Computed values

Formula  Symmetry  Theory  Remark  Magnetization M [μB/atom]
ZnGeS2  Pnma  r²SCAN  -  0.00
Ba2ZnSi  P6_3/mmc  r²SCAN  -  0.04
rutile-type MnF2  -  r2SCAN+U  -  0.00
Ti2InB2  P63/mmc  r2SCAN+rVV10  -  0.00
BiPa2O2  I4/mmm  r²SCAN  -  0.60
Sc3Rh4In  Im-3m  r²SCAN  -  0.00
LiZrIn2  P4/mmm  r²SCAN  -  0.00
ThRh2Pb  Fm-3m  GGA-PBEsol  -  0.00
RbTl2In2Br5  P2  r2SCAN+rVV10  -  0.00
K6MnSe4  P63mc  r2SCAN+rVV10  -  0.00
TaNb2Te2  I4/mmm  r2SCAN+rVV10  -  0.00
KRu2B2  I4/mmm  r²SCAN  the magnetic order is undecided  0.10
CaHgCl4  Pc  r2SCAN+rVV10  -  0.00
Ba3Ag2Te6  Imm2  r2SCAN+rVV10  -  0.00
Rb2Bi2O5  P4/mmm  r²SCAN  -  0.00
Hf2Nb3  I4/mmm  r²SCAN  -  0.00
Cs2HgTe2  Ibam  r2SCAN+rVV10  -  0.00
Zr2CCl2  P-3m1  r2SCAN+rVV10  -  0.00
Hf2Zr2B2Cl3  P-3m1  r2SCAN+rVV10  -  0.00
LiAuSb  F-43m  GGA-PBE  -  0.00
CaLu2Po4  Imma  r2SCAN+rVV10  -  0.00
CsNa2BP2  I4/mmm  rev-vdW-DF2  -  0.00
CaPt3O6  Cmmm  r2SCAN+rVV10  -  0.00
SrNiAl2O6  P-31m  r2SCAN+U  -  0.00
cubic perovskite RbBeF3  -  HSE  -  0.00
LuAlB4  Cmmm  r²SCAN  -  0.00
TaFeP  Pnma  r²SCAN  -  0.00
Nd2TiN2S2  Fmm2  r²SCAN  4f moments left out  0.00
RbZn2Bi2  P4/nmm  r2SCAN+rVV10  -  0.00
RbSnIO6  P312  r²SCAN  -  0.00
ScHf2P  Pnma  r²SCAN  -  0.00
ScTiN2  I4_1/amd  HSE  -  0.03